DFT results

| Crystal | Case | Method | Result |
|---|---|---|---|
| gaseous BCl2(NH2) | name: aminodichloroborane | ωB97M-V//ωB97X-D3(BJ) | N 2p character of the orbital vacated on vertical ionization 65 %; Cl 3p character of the orbital vacated on vertical ionization 33 %; rms radius of the orbital vacated by ionization without geometry relaxation 1.7 Å |
| gaseous BCl2(NHtBu) | name: (tert-butylamino)dichloroborane | ωB97M-V//ωB97X-D3(BJ) | N 2p character of the orbital vacated on vertical ionization 59 %; Cl 3p character of the orbital vacated on vertical ionization 17 %; C 2p character of the orbital vacated on vertical ionization 15 %; rms radius of the orbital vacated by ionization without geometry relaxation 1.8 Å |
| gaseous Ta(NtBu)(NEt2)3 | name: (tert-butylimido)tris(diethylamido)tantalum (TBTDET) | ωB97M-V//ωB97X-D3(BJ) | N 2p character of the orbital vacated on vertical ionization 78 %; H 1s character of the orbital vacated on vertical ionization 10 %; C 2p character of the orbital vacated on vertical ionization 8 %; rms radius of the orbital vacated by ionization without geometry relaxation 2.5 Å |
| gaseous SiCl(NMe2)3 | name: chlorotris(dimethylamino)silane | ωB97M-V//ωB97X-D3(BJ) | N 2p character of the orbital vacated on vertical ionization 71 %; H 1s character of the orbital vacated on vertical ionization 18 %; C 2p character of the orbital vacated on vertical ionization 4 %; rms radius of the orbital vacated by ionization without geometry relaxation 1.8 Å |
| gaseous GaCl2(NEtMe) | name: dichloro(ethylmethylamido)gallium | ωB97M-V//ωB97X-D3(BJ) | N 2p character of the orbital vacated on vertical ionization 69 %; H 1s character of the orbital vacated on vertical ionization 13 %; C 2p character of the orbital vacated on vertical ionization 8 %; Ga 4p character of the orbital vacated on vertical ionization 4 %; rms radius of the orbital vacated by ionization without geometry relaxation 1.6 Å |
| gaseous Mg(NHMe)2 | name: bis(methylamido)magnesium | ωB97M-V//ωB97X-D3(BJ) | N 2p character of the orbital vacated on vertical ionization 85 %; H 1s character of the orbital vacated on vertical ionization 11 %; rms radius of the orbital vacated by ionization without geometry relaxation 1.3 Å |
| gaseous SiH3(hmds) | name: (bis(trimethylsilyl)amino)silane | ωB97M-V//ωB97X-D3(BJ) | N 2p character of the orbital vacated on vertical ionization 59 %; C 2p character of the orbital vacated on vertical ionization 23 %; H 1s character of the orbital vacated on vertical ionization 11 %; rms radius of the orbital vacated by ionization without geometry relaxation 2.1 Å |
| gaseous Ta(NH2)5 | name: pentaamidotantalum | ωB97M-V//ωB97X-D3(BJ) | N 2p character of the orbital vacated on vertical ionization 98 %; rms radius of the orbital vacated by ionization without geometry relaxation 2.2 Å |
| gaseous GeCl3(NEtMe) | name: trichloro(ethylmethylamino)germane | ωB97M-V//ωB97X-D3(BJ) | N 2p character of the orbital vacated on vertical ionization 68 %; H 1s character of the orbital vacated on vertical ionization 11 %; C 2p character of the orbital vacated on vertical ionization 10 %; Cl 3p character of the orbital vacated on vertical ionization 6 %; rms radius of the orbital vacated by ionization without geometry relaxation 1.6 Å |
| gaseous AsMe2(NHMe) | name: dimethyl(methylamino)arsine | ωB97M-V//ωB97X-D3(BJ) | N 2p character of the orbital vacated on vertical ionization 60 %; As 4p character of the orbital vacated on vertical ionization 14 %; C 2p character of the orbital vacated on vertical ionization 10 %; H 1s character of the orbital vacated on vertical ionization 10 %; rms radius of the orbital vacated by ionization without geometry relaxation 1.8 Å |
| gaseous ZnH(NH2) | name: amidohydridozinc | ωB97M-V//ωB97X-D3(BJ) | N 2p character of the orbital vacated on vertical ionization 94 %; rms radius of the orbital vacated by ionization without geometry relaxation 1.2 Å |
| gaseous Mo(NtBu)2Me2 | name: bis(tert-butylimido)dimethylmolybdenum | ωB97M-V//ωB97X-D3(BJ) | N 2p character of the orbital vacated on vertical ionization 60 %; C 2p character of the orbital vacated on vertical ionization 30 %; rms radius of the orbital vacated by ionization without geometry relaxation 2.2 Å |
| gaseous SiH3(dmp) | name: (3-dimethylaminopropyl)silane | ωB97M-V//ωB97X-D3(BJ) | N 2p character of the orbital vacated on vertical ionization 61 %; H 1s character of the orbital vacated on vertical ionization 26 %; C 2p character of the orbital vacated on vertical ionization 8 %; rms radius of the orbital vacated by ionization without geometry relaxation 1.8 Å |
| gaseous ZnMe(NCO) | name: (isocyanato)(methyl)zinc | ωB97M-V//ωB97X-D3(BJ) | N 2p character of the orbital vacated on vertical ionization 58 %; O 2p character of the orbital vacated on vertical ionization 37 %; rms radius of the orbital vacated by ionization without geometry relaxation 1.5 Å |
| gaseous InF2(NH2) | name: amidodifluoroindium | ωB97M-V//ωB97X-D3(BJ) | N 2p character of the orbital vacated on vertical ionization 88 %; rms radius of the orbital vacated by ionization without geometry relaxation 1.2 Å |
| gaseous La(NH2)3 | name: triamidolanthanum | ωB97M-V//ωB97X-D3(BJ) | N 2p character of the orbital vacated on vertical ionization 97 %; rms radius of the orbital vacated by ionization without geometry relaxation 2.5 Å |
| gaseous nacnac | name: the neutral radical of the N,N'-dimethyl-2,4-pentanediiminato ligand | ωB97M-V//ωB97X-D3(BJ) | N 2p character of the orbital vacated on vertical ionization 47 %; C 2p character of the orbital vacated on vertical ionization 46 %; H 1s character of the orbital vacated on vertical ionization 6 %; rms radius of the orbital vacated by ionization without geometry relaxation 2.1 Å |
| gaseous ZrCl2(NMe2)2 | name: dichlorobis(dimethylamido)zirconium | ωB97M-V//ωB97X-D3(BJ) | N 2p character of the orbital vacated on vertical ionization 64 %; H 1s character of the orbital vacated on vertical ionization 16 %; Zr 4d character of the orbital vacated on vertical ionization 9 %; Cl 3p character of the orbital vacated on vertical ionization 6 %; rms radius of the orbital vacated by ionization without geometry relaxation 1.7 Å |
| gaseous SH(NMe2) | name: (dimethylamido)hydridosulfur | ωB97M-V//ωB97X-D3(BJ) | N 2p character of the orbital vacated on vertical ionization 66 %; H 1s character of the orbital vacated on vertical ionization 22 %; C 2p character of the orbital vacated on vertical ionization 4 %; rms radius of the orbital vacated by ionization without geometry relaxation 1.5 Å |
| gaseous GeCl(NMe2) | name: chloro(dimethylamido)germanium | ωB97M-V//ωB97X-D3(BJ) | N 2p character of the orbital vacated on vertical ionization 64 %; H 1s character of the orbital vacated on vertical ionization 16 %; Ge 4p character of the orbital vacated on vertical ionization 10 %; Cl 3p character of the orbital vacated on vertical ionization 5 %; C 2p character of the orbital vacated on vertical ionization 4 %; rms radius of the orbital vacated by ionization without geometry relaxation 1.6 Å |
| gaseous Hdmap | name: 1-dimethylamino-2-propanol | ωB97M-V//ωB97X-D3(BJ) | N 2p character of the orbital vacated on vertical ionization 64 %; H 1s character of the orbital vacated on vertical ionization 22 %; C 2p character of the orbital vacated on vertical ionization 6 %; rms radius of the orbital vacated by ionization without geometry relaxation 1.6 Å |
| gaseous BCl2(NHMe) | name: dichloro(methylamino)borane | ωB97M-V//ωB97X-D3(BJ) | N 2p character of the orbital vacated on vertical ionization 61 %; Cl 3p character of the orbital vacated on vertical ionization 21 %; H 1s character of the orbital vacated on vertical ionization 9 %; C 2p character of the orbital vacated on vertical ionization 4 %; rms radius of the orbital vacated by ionization without geometry relaxation 1.7 Å |
| gaseous SiF4(NHMe2) | name: (dimethylamine)tetrafluorosilicon | ωB97M-V//ωB97X-D3(BJ) | N 2p character of the orbital vacated on vertical ionization 49 %; F 2p character of the orbital vacated on vertical ionization 19 %; H 1s character of the orbital vacated on vertical ionization 16 %; C 2p character of the orbital vacated on vertical ionization 10 %; rms radius of the orbital vacated by ionization without geometry relaxation 1.7 Å |
| gaseous N(OH) | name: hydroxonitrogen | ωB97M-V//ωB97X-D3(BJ) | N 2p character of the orbital vacated on vertical ionization 66 %; O 2p character of the orbital vacated on vertical ionization 34 %; rms radius of the orbital vacated by ionization without geometry relaxation 1.1 Å |